According to DFT-PBEsol, diffusion of the pair of substitutional Ta and a vacancy on Al sites in bulk CsCl-type IrAl (remark: not checked against measurements) has a migration barrier of 4.22 eV. According to hybrid DFT (HSE06), a nitrogen dangling bond with two Si neighbours and one Ga neighbour plus an added F atom, near the interface of Si3N4 grown on the polar faces of Al0.25Ga0.75N (1.1 Å into amorphous Si3N4 from interface 1 (metal-polar Al0.25Ga0.75N(0001)/Si3N4)) (remark: one site in one model; the site was built around H, so may be tight; a lower structure may be missing; the passivant also bonds to other atoms; not checked against measurements) has a binding energy (positive if bound) relative to a free F atom (Fermi level at the VBM of Al0.25Ga0.75N) of 0.55 eV. According to r²SCAN on HSE06 geometries, S on C's site next to a vacancy of Si in 4H-SiC in P63mc (4H polytype, charge -1, spin 1/2, on the hexagonal site of C and the quasi-cubic site of Si, about C1 symmetry, nucleus: Si with 4 C at 1.84 to 1.89 Å, 1.84 Å from the atom with the most spin) has a net spin on the atom (in its Voronoi cell) of 0.005 electrons. At the HISS level, the iron interstitial in sapphire (aluminum(III) oxide) (total magnetic moment 0 μB for q = +2 and 1 μB for q = +1, metastable configuration at q = +1) (remark: the spin is unsure; a lower electronic state was found; such values missed their lab check) shows a relaxation energy (charge +2, from the geometry of charge +1) of 1.70 eV, a Huang Rhys factor (charge +2, from the geometry of charge +1) of 20, an effective phonon energy (charge +2, along the +2/+1 configuration coordinate) of 80 meV, a relaxation energy (charge +1, from the geometry of charge +2) of 1.74 eV, a Huang Rhys factor (charge +1, from the geometry of charge +2) of 21 and an effective phonon energy (charge +1, along the +2/+1 configuration coordinate) of 79 meV. According to LAK on r²SCAN geometries, an O atom (bonded to 1 In and 2 Ga; 3.79 Å from the defect) at interstitial H (charge +1; as a hydroxyl; nearest metals Ga at 2.3 Å, Ga at 2.5 Å, Ga at 2.5 Å, Ga at 2.9 Å and Zn at 3.0 Å) in non-crystalline In–Ga–Zn oxide with [In]:[Ga]:[Zn] = 2:3:1 (remark: such values missed their lab check; a learned potential made the glass; includes a lasting rearrangement of the glass) has a quadrupole coupling C_Q of ¹⁷O of 4.54 MHz. At the hybrid DFT (HSE06) level, Mg on Hf's site next to Ti on Hf's site in monoclinic HfO2 in P21/c (net spin 0 μB at charge 0 and 1 μB at charge -1, in a metastable form at charge 0) (remark: may be a broken-symmetry spin state; one charge is never the lowest (negative U); from an extrapolated curve; such values missed their lab check) shows a relaxation energy (charge 0, from the geometry of charge -1) of 1.06 eV and a Huang Rhys factor (charge 0, from the geometry of charge -1) of 36. At the ωB97M-V/SMD//B3LYP-D4 level, the second transition structure in the reaction where the H2PO4⁻ anion cleaves the Si–N bond of Si(NHSiH3)F2–NHSiH3 (a molecular model of silicon nitride) in water (3 further explicit waters, etchant at 1 mol/L, associative path; at this point: 2 H transfers) shows a Si-N Wiberg bond order (bond to the leaving group) of 0.61, an intrinsic atomic orbital charge on the central Si of 1.87 e and an intrinsic atomic orbital charge on the leaving N of -1.08 e. According to HISS, a rhenium substitutional on tin in rutile tin(IV) oxide in P42/mnm (total magnetic moment 2 μB for q = +1 and 3 μB for q = 0) (remark: such values missed their lab check) has a vertical emission energy if radiative (electron capture at charge +1) of 0.18 eV, a vertical photoionization energy (electron release from charge 0) of 2.20 eV, a vertical emission energy if radiative (hole capture at charge 0) of 1.85 eV and a vertical photoionization energy (hole release from charge +1) of 3.87 eV. According to PBEsol on HSE06 geometries, a fluorine substitutional on oxygen paired with a fluorine substitutional on oxygen in cubic yttrium sesquioxide in Ia-3 (charge -1, spin 1/2, about C1 symmetry, nucleus: Y with 6 O at 2.24 to 2.37 Å, 3.74 Å from the atom with the most spin) has a net spin on the atom (in its Voronoi cell) of 0.115 electrons. At the rev-vdW-DF2 level, CH3CH(CH3)OH* → CH3C(CH3)OH* + H* on Ru(0001) with 1.3 2,3-dimethylbutadiene molecules per nm² preadsorbed (1.59 nm² cell, dmbd: 2,3-dimethylbutadiene) (remark: this method missed its lab check on clean surfaces' barriers; any barrier to entering the layer is left out) shows an energy of the transition state relative to the gas-phase reactant of 0.02 eV. According to DFT (r2SCAN), Ni migration by the vacancy mechanism in theta-TaN in P-6m2 (path: the lowest for long-range travel within one plane, on Ta's site, paired with a vacancy of Ta) (remark: a rival form or path lies close; not checked against measurements) has a lowest principal value of the saddle's elastic dipole less the ground state's orientation average (positive if it expands the crystal) of -9.0 eV, a middle principal value of the saddle's elastic dipole less the ground state's orientation average (positive if it expands the crystal) of 1.8 eV and a highest principal value of the saddle's elastic dipole less the ground state's orientation average (positive if it expands the crystal) of 14.7 eV. According to RPBE//rev-vdW-DF2, dissociation of adsorbed CH2CHCCH into CH2CHCC* and H* on Al-terminated Ni2Al3(10-11) has an activation barrier from the adsorbed reactant of 1.63 eV and an energy of the transition state relative to the gas-phase reactant of -1.03 eV. At the RPBE//rev-vdW-DF2 level, the reaction ScCp2Cl* → ScCp2* + Cl* on Al/Sc-terminated Al3Sc(111) precovered with 2.5 (Cp) per nm² (in-plane cell area 2.03 nm²) (remark: the surface itself rearranges; any barrier to entering the layer is left out) shows an energy of the transition state relative to the gas-phase reactant of 1.32 eV. According to r²SCAN ΔSCF on HSE06 geometries, an N atom (bonded to 4 Ga at 1.88 to 1.99 Å; 2.7 Å from the defect's centre; 4.3 Å into the GaN from the interface at the Ga face (0001) of GaN) at interstitial H (charge +1; 2.4 Å into the GaN from the interface at the Ga face (0001) of GaN) in a stack of pseudomorphic Al0.25Ga0.75N on GaN(0001) (remark: atoms' shifts narrowly missed their lab check; one small model of the interface; the alloy is an ordered stand-in) has a core-level N 1s binding-energy shift (relative to the same atom without the defect) of 0.55 eV. According to hybrid DFT (HSE06), a Si atom (bonded to 1 H at 1.74 Å and 4 C at 1.89 to 1.95 Å; bonded to the added H; 4.7 Å into the 4H-SiC from the interface) at interstitial H (charge -1; 5.5 Å into the 4H-SiC from the interface) in a stack of heterostructure of SiO2 on 4H-SiC with (1-100) substrate orientation (remark: one small model of the interface) has an intrinsic-atomic-orbital (IAO) charge of Si (ground state) of 1.04 e. According to DFT-PBEsol, Sn adatom at a close-packed W(110) step has an energy at the step's foot relative to the terrace of -0.675 eV. At the r²SCAN+rVV10 on rescaled rev-vdW-DF2 geometries level, Hf in place of one Ru atom 4.2 Å below the Al/Ru-terminated RuAl(110) surface (remark: the same calculation in rev-vdW-DF2 missed its lab check on pure metals; the slab may have a lower magnetic state) shows a substitution energy (Hf taken from solid Hf, Ru returned to solid Ru) of 0.17 eV. According to r²SCAN+rVV10//rev-vdW-DF2, Cu(hfac)(cod) adsorbed on Al/Cu-terminated η2-CuAl(001) (axes b < c < a) (cod: 1,5-cyclooctadiene, hfac: hexafluoroacetylacetonate) (remark: the same calculation in rev-vdW-DF2 missed its lab check; an adsorbed state has a lower form, perhaps behind a barrier; some starts fell apart, so it may be short-lived) has an adsorption energy (negative if bound) of -3.56 eV and a formation energy (against Cu(s), CH4(g), H2O(g), HF(g) and H2(g)) of 16.17 eV. According to HSE06 on r²SCAN+rVV10 geometries, vacancy-compensated Y-doped Pca2₁ Hf0.25Zr0.75O2, Y on 12.5% of cation sites and vacancies on 3.12% of O sites (zero stress, single Zr21Hf7Y4O62 SQS cell, homogeneous polarization switching with polar and spacer layers interchanged) (remark: a more distorted form of the stress-free polar phase is lower) has a calculated band gap (at the transition state) of 5.2 eV. According to hybrid DFT (HSE06), an N vacancy near the interface of Al2O3 on Al0.25Ga0.75N(0001) (6.1 Å into the Al0.25Ga0.75N from interface 2, the N face, (000-1), of Al0.25Ga0.75N against Al2O3, at a site bonded to 1 Al + 3 Ga) (remark: one site in one model; this method missed its lab check) has an isotropic Ga-69 hyperfine coupling of the atom with the most spin (charge state 0) of 1345.3 MHz. According to DFT-PBEsol, Ta segregated at the Σ7 (321)[-111] symmetric tilt grain boundary in fcc Cu (1 solute atom per 0.96 nm²) (remark: only its sign in r2SCAN was checked against measurements) has a Rice-Wang change in the work of separation per solute atom (negative if embrittling) (solute at its most stable site on either fracture surface) of 0.32 eV. At the DFT (r2SCAN) level, tin diffusion via vacancies in hafnium(III) nitride (HfN) in Fm-3m (Hf-site substitutional–vacancy pair, vacancy also on the Hf site) shows a Bader charge of Sn (in the lowest state) of 1.97 e, a magnetic moment of Sn (in the lowest state) of 0 μB, a relaxation volume (in the lowest state) of 0.0 Å³ and a shortest Sn-N distance (in the lowest state) of 2.16 Å. According to HSE06//r²SCAN+rVV10, the removal of one surface atom as TiF4(g) on tetragonal SrTiO3(001) with a SrO top layer, originally bare, after O-to-F substitution of 2.5 O per nm² at 2 F per replaced O (surface area of 1.21 nm² per cell) (remark: not checked against measurements; an upper bound) has a removal energy (at the easiest site found, with any ligands taken from the surface) of 7.79 eV. According to optB88-vdW on rev-vdW-DF2 geometries, an ordered monolayer of the sulfonic acid C8H18O3S (R-SO3H → RSO3* + ½ H2, R = octyl) on clean Ni(111) (1-molecule cell, 3.21 molecules/nm²) (remark: this kind of calculation missed its lab check; such changes were mostly too negative; noisy by about 0.05 eV) has a change in work function on coating of 0.19 eV. According to DFT-PBEsol, the band of the antisymmetric Ge-H stretch of GeH2 bonded to two Ge (one mode per cell) at the reacting site after the step Ge2H6(g) → Ge2H5* + H* (at neighbouring atoms of two dimers in one row (bare Si and bare Ge)) on pristine Si(001)(2×1) (in-plane cell area of 2.4 nm²) (remark: the product may have lower forms) has a harmonic wavenumber of 2087 cm-1. At the DFT-PBEsol level, the band of the O-H stretch of hydrogen-bonded OH bonded to Si (the lower in wavenumber of 2 such; one mode per cell) at the reacting site after the step Hf-O-H* + InMe3 → Hf-O-InMe2* + CH4 (earlier: HfCl4 binds at O-H and loses Cl as HCl, then H2O replaces the grafted group's Cl with OH, releasing HCl (three times)) on (101)-oriented alpha-cristobalite SiO2 with 4.9 Q3 Si-OH surface sites per nm² (in-plane cell area of 1.6 nm²) (remark: not checked against measurements; noisy force constants; the product may have lower forms; rough, from few k-points) shows an infrared intensity (per cell, summed over both in-plane directions) of 2500 km/mol. According to DFT (r2SCAN), a Zn atom (bonded to 4 O; 3.68 Å from the defect) at an O vacancy holding one H (charge -1; as H on metal; the missing O was bonded to 1 In, 1 Ga and 1 Zn; nearest metals Ga at 1.8 Å, Zn at 2.5 Å, In at 2.6 Å, Zn at 3.0 Å and In at 3.5 Å) in non-crystalline In–Ga–Zn oxide with [In]:[Ga]:[Zn] = 4:2:3 (remark: such values missed their lab check; a learned potential made the glass; it may ionize in a larger cell; metals trap two of the electrons, and in HSE06 such forms are almost never as stable as charge +1) has a quadrupole coupling C_Q of ⁶⁷Zn of 25.8 MHz and a field-gradient asymmetry η of 0.43. According to LAK on r²SCAN geometries, a Zn atom (bonded to 4 O at 1.92 to 2.05 Å) in non-crystalline Ga-Zn oxide of metal composition Ga:Zn = 1:2 (pristine structure from quench run 3) (remark: such values missed their lab check; a learned potential made the glass) has a quadrupole coupling C_Q of ⁶⁷Zn of 24.8 MHz. According to DFT (r2SCAN), the carbon interstitial in monoclinic zirconium(IV) oxide (total magnetic moment 0 μB for q = +2 and 1 μB for q = +1) (remark: one charge is never the lowest (negative U); the host also self-traps holes; such barriers missed their lab check, and real ones can be far lower) has a classical capture barrier from the configuration-coordinate curves (hole capture at charge +1) of 0.30 eV and a Marcus capture barrier (hole capture at charge +1) of 0.45 eV. At the harmonic transition-state theory on optB88-vdW//rev-vdW-DF2 level, WCl6* → WCl5* + Cl* on I-precovered, Si-terminated tetragonal WSi2(112) (4.8 I/nm²) (in-plane cell area 1.24 nm²) (remark: the same calculation in rev-vdW-DF2 missed its lab check on clean surfaces' barriers; the saddle has no imaginary mode on a rigid slab; the layer rearranges into a higher form than its reference, and a lower one may exist; may be too fast, as any rise to the separated fragments isn't counted) shows a log10 of the reaction probability per collision from the gas (300 °C, if the layer doesn't block it) of -0.9. According to a mean-field microkinetic model on RPBE//rev-vdW-DF2 (worse than guessing on published processes), thermal ALD of NiAl on Al/Ni-terminated NiAl(110) from Ni(iPr-amd)2, then Al(CH3)3 (doses: 10 Pa for 2 s then 100 Pa for 10 s, with 5 s purges, iPr-amd: N,N'-diisopropylacetamidinate) (remark: this model missed its lab check; the precursor already loosens a ligand as it lands; the model has no sink for the precursor's carbon, so any that stays limits growth; the cycles deposit an excess of the co-reactant's metal, with solid C favoured) has a net Al growth per cycle (400 °C) of 1.2 atoms/nm² and a net Ni growth per cycle (400 °C) of 0.00 atoms/nm². At the r²SCAN with HSE06 band edges level, the nickel interstitial in rhombohedral perovskite lanthanum aluminium oxide (remark: a lower state may be missing; a further charge may be stable) shows a lowest stable charge of 0.00 e.